First-principles data

LaF3 surface with (0001) orientation, reaction La* + 3 F* + SiH4(g) → La vacancy + LaHF2(g) + SiH3F(g) at a top La atom (originally bonded to 9 F), surface area of 1.33 nm² per cell by RPBE//r²SCAN+rVV10 (remark: r2SCAN+rVV10 missed its lab check on which materials etch) → overall reaction energy per removed atom 4.47 eV
(010)-oriented 180° domain boundary in polar orthorhombic Hf0.5Zr0.5O2, space group Pca2_1, with the tetragonal pattern kept and the polar layers in register, cations ordered in planes that alternate along c, at -1% biaxial strain across the polar axis by PBEsol (remark: not checked against measurements) → domain wall energy density 388.6 mJ/m², DW motion barrier for a uniform one-step displacement of the whole wall, O confined to its cation tetrahedron 24.4 mJ/m², polarization change across the domain wall, O staying in its cation tetrahedron 115.0 μC/cm²
the reaction CH3CHCH2* → CH3CCH2* + H* on N/Ti-terminated TiN(100) by harmonic transition-state theory on RPBE//rev-vdW-DF2 (remark: the reactant is unbound in this method, so this means little) → 200 °C forward rate constant, log10(k/s⁻¹) -1.9, 300 °C forward rate constant, log10(k/s⁻¹) 0.6, 400 °C forward rate constant, log10(k/s⁻¹) 2.3
amorphous 3:2:1 indium-gallium-zinc oxide, In atom (neighbours O at 2.06, 2.08, 2.18 and 2.36 Å; H at 1.73 Å; nearest metal Zn at 2.93 Å; 1.73 Å from the defect) at an O vacancy holding two H (charge 0; as two H on metals; the missing O was bonded to 2 In and 1 Zn; nearest metals In at 2.0 Å, Zn at 2.3 Å, In at 2.4 Å, Ga at 2.8 Å and Ga at 3.4 Å) by LAK ΔSCF on r²SCAN geometries (remark: not checked against measurements; a learned potential made the glass) → EB(In 3d) − ⟨EB(In 3d, defect-free film)⟩ -0.13 eV
gas-phase dissociative ionization e⁻ + Al(iBu)2 → Al(iBu)⁺ + iBu + 2 e⁻ by CCSD(T)//ωB97X-D3(BJ) (remark: not checked against measurements) → minimum energy thermochemically required for the reaction at 0 K 9.07 eV
amorphous 3:1:1 indium-gallium-zinc oxide, In atom (neighbours O at 2.05, 2.14, 2.19 and 2.30 Å; nearest metal Zn at 3.01 Å; 2.12 Å from the defect) with the most spin in its sphere at an O vacancy (charge +1; the missing O was bonded to 4 In; nearest metals In at 2.1 Å, In at 2.2 Å, In at 2.5 Å, In at 2.6 Å and In at 3.6 Å) by HSE06 on r²SCAN geometries (remark: not checked against measurements; a learned potential made the glass; the structure isn't a minimum in HSE06; this method's Ga and In couplings were 30 to 70% too small in two measured radicals; the isotropic part lacks core polarization; this form is never the stable one in HSE06) → ¹¹⁵In Fermi contact hyperfine coupling 2183 MHz, A_min(¹¹⁵In) (hyperfine principal value of smallest magnitude) 2106 MHz, ¹¹⁵In A-tensor principal value (middle by absolute value) 2108 MHz, ¹¹⁵In A-tensor principal value (largest by absolute value) 2335 MHz
an isolated pair of neutral Ga and Y atoms, lowest electronic state found, relative to the separate atoms by scalar-relativistic PBE0 (remark: not checked against measurements) → pair potential V(r) at r = 0.3 Å 7794.9 eV, pair potential V(r) at r = 0.35 Å 5241.6 eV, pair potential V(r) at r = 0.4 Å 3653.8 eV, pair potential V(r) at r = 0.45 Å 2600.5 eV, pair potential V(r) at r = 0.5 Å 1909.4 eV, pair potential V(r) at r = 0.6 Å 1063.3 eV
aqueous-phase [CdF3(H2O)2]−, distorted trigonal bipyramidal, singlet by ωB97M-V/SMD//B3LYP-D4 with no outer waters → q_IAO(Cd) 1.61 e, mean IAO ligand charge ⟨q(F)⟩ -0.88 e, average intrinsic atomic orbital (IAO) charge per coordinated water molecule 0.01 e, most positive H atomic charge (IAO) 0.429 e
polar o-phase of Hf0.25Zr0.75O2 (Pca2₁), no applied stress, Zr24Hf8O64 quasirandom supercell (one configuration), homogeneous reversal via polar-spacer layer interchange by r²SCAN+rVV10 (remark: not checked against measurements) → spontaneous polarization Ps (half the switched charge along c) 53.7 μC/cm²
3C-SiC (F-43m, #216), chromium substituting for silicon (Cr_Si), charge state +2, free-carrier scattering neglected, defect concentration 1 × 10²⁰ cm⁻³ by HSE06 (partly with r²SCAN force constants) + T-matrix and Boltzmann transport (remark: the same calculation in r2SCAN missed its lab check on dopants that give free carriers; may not be converged in the phonon mesh; from a small supercell, whose images affect the defect strongly) → lattice thermal conductivity at room temperature with defect scattering from the mass difference only 358 W/m-K
amorphous In-Ga-Zn oxide (In:Ga:Zn = 10:1:1), In atom (bonded to 5 O at 2.00 to 2.27 Å), defect-free, quenched sample 2 by LAK on r²SCAN geometries (remark: such values missed their lab check, which had only other elements; a learned potential made the glass; the sign means little, as η is near 1) → C_Q(¹¹⁵In) -159 MHz
amorphous In-Ga-O with In:Ga = 1:1, O atom (bonded to 1 In and 2 Ga at 1.86 to 2.16 Å), melt-quench model no. 1, without defects by r²SCAN with semicore states (remark: such values missed their lab check; a learned potential made the glass; the sign means little, as η is near 1) → oxygen-17 quadrupolar coupling C_Q 3.70 MHz